DFT results

MgLuZn (space group P-62m) (on the lattice of MgLaZn) was studied in r2SCAN meta-GGA, where its calculated band gap E$_g$ equals 0.00 eV. Within HSE06 hybrid DFT, LiOsF$_6$ (space group P312) is found to have a calculated band gap E$_g$ of 3.51 eV. HfTiMoCu (space group P4mm) was studied in GGA-PBEsol, where its calculated band gap E$_g$ equals 0.00 eV. Within r2SCAN-L, NbSiC$_2$ (space group R3m) is found to have a calculated band gap E$_g$ of 0.00 eV. Within HSE06 hybrid DFT, ordered Cd$_{0.6}$Zn$_{0.4}$S$_{0.8}$Te$_{0.2}$ (space group Imm2) is found to have a calculated band gap E$_g$ of 1.31 eV. Within r2SCAN+SOC, ZrAuCuZn (space group F-43m) is found to have a calculated band gap E$_g$ of 0.00 eV. Within DFT-LDA, MoTi$_3$C$_4$ (space group I4/mmm) is found to have a calculated band gap E$_g$ of 0.00 eV. Lu$_2$O$_3$ (lutetium(III) oxide) (space group Pnma) was studied in B3LYP+SOC, where its calculated band gap E$_g$ equals 4.78 eV. Measurements on Lu2O3 (Ia-3) find a band gap of 5.5 eV. Within PBE0+SOC, MgCd2ZnO4 (space group R3m) is found to have a calculated band gap E$_g$ of 2.16 eV. CsInI2 (space group C2/c) was studied in HSE06 hybrid DFT, where its calculated band gap E$_g$ equals 3.00 eV. Within GW (G0W0@r2SCAN), B$_2$NAs (space group P-4m2) (at 2.5 GPa) is found to have a calculated band gap E$_g$ of 0.84 eV. ZrSe$_2$I$_2$ (space group C2/m) was studied in DD-r2SCANH, where its calculated band gap E$_g$ equals 2.35 eV. AgAlSe2 (space group P42/m) was studied in LDA (VWN), where its calculated band gap E$_g$ equals 2.26 eV. Experimentally, AgAlSe2 (chalcopyrite, I-42d) has a band gap of 2.55 eV. CaGe2Zn2 (space group I4/mmm) was studied in HSE12, where its calculated band gap E$_g$ equals 0.00 eV. Within GGA-PBEsol, ZrRuZnIn (space group F-43m) (on the lattice of ZrCoZnIn) is found to have a calculated band gap E$_g$ of 0.00 eV. CdHgSe2 (space group P4/mmm) was studied in HSE06 hybrid DFT, where its calculated band gap E$_g$ equals 0.00 eV.